Computed values

compound; space group; system; theory; result
monoclinic Sn₂GeSi₅; Cm; As atom occupying a Si lattice site (site 8 of 10), 1 in 30; PET-MAD-S 1.6 (machine-learned potential); substitution energy 0.2 eV
silicon monoarsenide (SiAs); -; 2D sheet; PBE; formation energy -0.1 eV per atom
hexagonal NbSiC₂; P6₃mc; -; PBE; formation energy 0.1 eV per atom
B1 zirconium(III) nitride; -; (001) surface, 9.2 Å film; optB88-vdW; density of states within about 0.2 eV of the Fermi level 0.484 states/eV per atom